Simulation summary

PBEsol on r²SCAN geometries predicts that a titanium dopant on a niobium site in niobium nitride NbN (#187) (remark: not checked against measurements) has a dissolution energy of Ti with elemental bulk Ti and Nb as reference states of -0.64 eV. HSE06 on r²SCAN geometries gives a Ga atom (bonded to 4 O; 3.63 Å from the defect) (the lower in coupling of 2 such) at an O vacancy holding one H (charge -1; as H on metal; the missing O was bonded to 3 Ga; nearest metals Ga at 1.6 Å, Ga at 1.8 Å, Ga at 2.5 Å, Ga at 3.4 Å and Ga at 3.6 Å) in indium gallium oxide (amorphous, 1 In per 5 Ga) (remark: such values missed their lab check; a learned potential made the glass; metals trap two of the electrons, and in HSE06 such forms are almost never as stable as charge +1) a ⁷¹Ga QCC (C_Q) of 23.8 MHz. HSE06 predicts that Ba on Hf's site next to S on O's site in monoclinic HfO2 (P21/c) (charge -1, spin 1/2, on the O site with 3 Hf at a mean 2.08 Å, about C1 symmetry, nucleus: O with 3 Hf at 2.06 to 2.25 Å and 1 S at 2.31 Å, 2.31 Å from the atom with the most spin) (remark: this charge is never the stable one) has a principal component of A(¹⁷O) with the smallest absolute value of -12.3 MHz, an intermediate-magnitude principal value of the ¹⁷O hyperfine tensor of -13.2 MHz, a ¹⁷O A-tensor eigenvalue of largest magnitude of -159 MHz and a core contribution to the ¹⁷O Fermi contact term of 41.8 MHz. DD-PBE0 on HSE06 geometries predicts that a boron dopant on a magnesium site adjacent to a titanium dopant on a magnesium site in magnesium oxide MgO (#225) (charge 0, spin 3/2, about C1 symmetry, nucleus: Mg with 6 O at 2.02 to 2.12 Å and 1 B at 2.53 Å, 4.26 Å from the atom with the most spin) (remark: a state with opposed spins is lower; the ground state is unsure; the isotropic part lacks core polarization) has a ²⁵Mg isotropic hyperfine coupling constant of -1.14 MHz and a ²⁵Mg axial hyperfine parameter b (A∥ = a + 2b) of -0.07 MHz. r²SCAN molecular dynamics gives the recoil ejection of GeO from the surface of initially clean asymmetric-dimer Ge(100)-p(2×2) with O added to a coverage of 6.3 × 10¹⁴ atoms/cm² (kick along the outward normal to the group GeO as a whole with ligands that it shared with its neighbours, which has 1 Ge-O and 1 O-Ge bonds to the surface and whose Ge is outermost, 1.28 nm² cell at 0 K, one trajectory after a recoil of 7.037 eV) a displacement of the most displaced slab atom as the departing GeO clears the surface of 0.99 Å. PBEsol ΔSCF on r²SCAN+rVV10 geometries predicts that a C atom (in a molecule with no bond to the surface; bonded to 3 H and C; one of 3 alike) of intact adsorbed (2,4-dimethylpentadienyl)(ethylcyclopentadienyl)ruthenium on α-cristobalite SiO2(101) slab with single (Q3) silanols at a coverage of 4.9 nm⁻² (surface coverage 0.61 nm⁻²) (remark: not checked against measurements) has a core-level C 1s binding-energy shift (relative to C bonded to 3 H and C in gaseous Ru(EtCp)(dmpd), C-C 1.50 Å) of -0.09 eV. r²SCAN-D4//ωB97X-D3(BJ) gives the gas-phase ion-pair formation e⁻ + ScCl3(PMe3) → ScCl2(PMe3)⁺ + Cl⁻ + e⁻ (remark: not checked against measurements) a thermodynamic energy threshold E_thr at 0 K of 7.56 eV. HSE06 on r²SCAN geometries predicts that an In atom (bonded to 4 O and 1 H; to 5 O without the defect; 1.89 Å from the defect) at an O vacancy holding two H (charge 0; as two H on metals; the missing O was bonded to 2 In and 2 Zn; nearest metals In at 2.0 Å, Zn at 2.1 Å, Zn at 2.2 Å, In at 2.9 Å and Ga at 3.1 Å) in amorphous In-Ga-Zn oxide (In:Ga:Zn = 1:1:4) (remark: such values missed their lab check, which had only other elements; a learned potential made the glass) has an indium-115 quadrupolar coupling C_Q of 187 MHz. r2SCAN gives an O atom (bonded to 3 Ga; 2.59 Å from the defect) at an O vacancy (charge +2; the missing O was bonded to 2 Ga and 1 Zn; nearest metals Ga at 1.7 Å, Ga at 2.3 Å, Zn at 2.5 Å, Ga at 3.4 Å and Zn at 3.7 Å) in amorphous In-Ga-Zn oxide (In:Ga:Zn = 2:3:1) (remark: such values missed their lab check; a learned potential made the glass; includes a lasting rearrangement of the glass) a ¹⁷O quadrupolar coupling constant C_Q of 5.93 MHz and an EFG tensor asymmetry of 0.65. r2SCAN predicts that interstitial H near the orthorhombic HfO2(100)/amorphous SiO2 interface (depth of 2.8 Å in amorphous SiO2 from interface 2, 1 O neighbor(s) in charge state +1, 1 Hf and 1 Si neighbor(s) in charge state -1) (remark: one site in one model; its depth differs with its charge; the same calculation in HSE06 missed its lab check) has an effective Hubbard correlation energy U of the defect at charge 0 of -3.77 eV. r2SCAN gives a Si dangling bond back-bonded to three O atoms near the interface of SiO2 on Si0.5Ge0.5(001) strained to Si (3.6 Å into the amorphous SiO2 from interface 2, total charge 0, reaction: Si-F + H2O → Si-OH + HF) (remark: one path at one site in one model; the products have a lower arrangement; not checked against measurements) an activation energy of the reverse reaction of 0.63 eV and a total-energy change from initial to final state of 0.64 eV. ωB97X-D3(BJ) gives the gas-phase oxidative addition Rh(acac)(CO) + H2S → RhH(acac)(SH)(CO) (acac: acetylacetonate) a Rh Hirshfeld charge (product) of 0.39 e. r²SCAN-D4//ωB97X-D3(BJ) predicts that the product complex of the gas-phase ligand exchange Rh(C2H4)2(acac) + SiH3N(CH3)2 → Rh(N(CH3)2)(C2H4)2 + SiH3OC(CH3)(CHC(CH3)(O)) (singlet; acac: acetylacetonate) (remark: not checked against measurements) has a ΔH_298 with respect to the isolated reactants of -11.5 kJ mol⁻¹. r²SCAN+rVV10 predicts that trisilylamine adsorbed on fluorinated anatase TiO2(101), with 5.2 terminal F and 5.2 bridging F per nm² (coverage 0.86 per nm², reacted: split into Si3NH7F (with F from the surface, on F) and H2 (unbound), 2 Si-H bonds opened and 1 H-H bond formed) (remark: not checked against measurements; electrons probably enter the slab's conduction band, so it's sensitive to the cell and method; other products may be lower) has a reaction energy for chemisorption from the gas, with reaction at the surface (negative = exothermic) of -1.30 eV. ωB97M-V/SMD//B3LYP-D4 gives the aqueous cleavage of the Y-O bond of Y(OH)2(H2O)-OSi(OH)3 (a cluster model of a silicate of Y) by HF2⁻ (3 further explicit waters, etchant at 1 mol/L, a path on which the metal first binds the new group) (remark: this method missed its lab check; the change with temperature is unreliable; the metal has fewer neighbors than in many solids, so may react far more easily than its film; the metal may hold too few waters; ωB97M-V's barriers on metals are below measured ones; forms with a further bridge, which can be much lower, were left out) a ΔG‡(80 °C, largest rise from reactants or any earlier minimum) of 34.1 kJ mol⁻¹ and a log10 of the per-bond transition state theory rate in s⁻¹ at 80 °C in 1 M etchant of 7.8. PBEsol on rescaled r²SCAN geometries gives a freestanding (111) thin film (t = 1.24 nm) of titanium silicide TiSi2 (#70) (a < b < c setting, 20 atomic layers, Si-terminated on both faces with the cut 0.28 Å above the next Si layer, ordered H adlayer of 4.4 atoms/nm² on the top face, 300 K, current along [10-1]) (remark: not checked against measurements; for the clean film: partly reconstructed from the ideal cut) a G_bal/G_bal,clean along the same crystal direction of 0.895.